Within r²SCAN, P₂ScTiV₂ (space group I4mm) (lattice fixed to that of ScZrV₂P₂) is found to have a mean nearest-neighbor separation of 2.583 Å and an avg. NN distance at the Ti site (13 neighbors) of 2.963 Å.